Calculated properties

- cubic Y2O3 (110) on cubic PbS (110): r²SCAN+rVV10 with HSE06 band edges valence offset (film less substrate) -2.32 eV
- VPd3 contact to β-Ga2O3 (100): r²SCAN interface energy 1.44 J/m²
- NiSi(010)/Si(001) contact with S dopant atoms on interfacial Si sites, 1.69×10¹⁴ per cm²: r²SCAN (remark: a nearly equal site gives another shift; an idealized interface; this method failed its lab check) energy relative to the main interface site (in place of Si, in the interior of Si) 1.55 eV, energy relative to the main interface site (in place of Si, in the seventh atomic layer of Si) 1.49 eV, energy relative to the main interface site (in place of Si, in the third atomic layer of Si) 0.74 eV, energy relative to the main interface site (in place of Si, in the second atomic layer of Si) 0.00 eV, energy relative to the main interface site (in place of Si, in the first atomic layer of Si) 0.12 eV, energy relative to the main interface site (in place of Si, in the first atomic layer of NiSi) 0.04 eV
- HfGe2 contact to ZnO (000-1): r²SCAN interface energy -3.30 J/m²
- tetragonal CuInSe2 (103) on chalcopyrite CuAlTe2 (103), lattice match 2: r²SCAN+rVV10 with dielectric-dependent hybrid r²SCAN band edges (remark: not checked against measurements) valence offset (film less substrate) -0.23 eV, conduction offset (film less substrate) -1.69 eV
- Ca contact to H-terminated diamond (111): r²SCAN with HSE06 band edges (remark: this method failed its lab check) electron barrier 3.79 eV, hole barrier 1.51 eV
- ErAu2 contact to InGaP2 (001): r²SCAN with HSE06 band edges (remark: this method failed its lab check; 4f levels left out) electron barrier 0.40 eV, hole barrier 1.33 eV
- bilayer with WSi2N4 on top of SnS2: HSE06 with r²SCAN's spin-orbit shift calculated lower sheet's gap 2.457 eV, calculated upper sheet's gap 2.730 eV
- cubic CuI (110) on monoclinic ZrSe3 (001): r²SCAN+rVV10 with HSE06 band edges valence offset (film less substrate) 0.68 eV, conduction offset (film less substrate) 2.29 eV
- O replacing N at the interface between AlN and the GaN(0001) substrate, 0.71×10¹⁴ per cm²: r²SCAN segregation energy (from the interior of GaN) 0.26 eV, segregation energy (from the interior of AlN) 0.02 eV
- Cr (110) on a polar orthorhombic hafnia-type ZrO2 (100) substrate: r²SCAN+rVV10 with HSE06 band edges electron barrier 1.28 eV
- orthorhombic ZnSiN2 (100) on orthorhombic Ca2Sn (101): r²SCAN+rVV10 with HSE06 band edges valence offset (film less substrate) -2.46 eV, conduction offset (film less substrate) 2.04 eV
- Ir(111) on SiO2(110) (rutile structure): r²SCAN+rVV10 (remark: this method failed a lab check: a work of adhesion's change between two substrates) work of separation 1.02 J/m², work of adhesion (at most twice the metal's surface energy) 1.02 J/m², contact angle 130 degrees
- Cmm2 V2MoO8(010) on F-43m GaAs(110): r²SCAN+rVV10 with HSE06 band edges valence offset (film less substrate) -0.88 eV, conduction offset (film less substrate) -0.24 eV
- Pd (111) on a BeAl2O4 (101) substrate: r²SCAN+rVV10 (remark: this method failed a lab check: a work of adhesion's change between two substrates) work of separation 1.17 J/m², work of adhesion (at most twice the metal's surface energy) 1.17 J/m², contact angle 112 degrees
- rhombohedral LaCuO2 (01-12) on tetragonal BiOBr (001): r²SCAN+rVV10 with HSE06 band edges valence offset (film less substrate) 2.14 eV
- Mo (110) on a Si2N2O (010) substrate: r²SCAN+rVV10 spacing 1.80 Å
- Pnma SrSnO3(001) on F-43m YPtSb(110): r²SCAN+rVV10 with HSE06 band edges valence offset (film less substrate) -3.75 eV, conduction offset (film less substrate) -0.82 eV
- Pm-3m TmMg(110) on Imma Zn2SnO4(001) [spinel (100)]: r²SCAN+rVV10 with HSE06 band edges (remark: this method failed a lab check: a barrier's change between two metals on one substrate; 4f levels left out) electron barrier -0.10 eV, hole barrier 2.91 eV
- cubic ScPt (110)/cubic SrO (100): r²SCAN+rVV10 shortest distance across 2.03 Å, interface dipole 2.70 eV
- rock-salt MgO (100)/bcc Ta (100): r²SCAN+rVV10 (remark: this method missed its lab check) static permittivity of the film's bulk crystal along the normal 9.38, electronic permittivity of the film's bulk crystal along the normal 3.01
- LaSi2 contact to ZnTe (110): r²SCAN with HSE06 band edges (remark: this method failed a lab check: a barrier's change between two contacts on one III–V crystal; this method failed a lab check: a barrier's change between two nitrides or other such compounds on Si or Ge) electron barrier 1.15 eV, hole barrier 0.81 eV
- α-Al4SiC4 (10-10) on rhombohedral MoS2 (0001): r²SCAN+rVV10 with HSE06 band edges valence offset (film less substrate) -0.17 eV, conduction offset (film less substrate) 0.35 eV
- monoclinic Ga2O3 (100) on tetragonal SnO2 (101): HSE06 (remark: this method missed its lab check) valence offset (film less substrate) 0.11 eV